formula & symmetry & theory & remark & energy of mixing from ZrNbGa and ZrNbAl in the I4/mmm structure [meV/atom] \\
\hline
AlGaNb$_2$Zr$_2$ & Cmcm & PBEsol & doubtful: the cell and its end members may not have kept one structure & 2.021 \\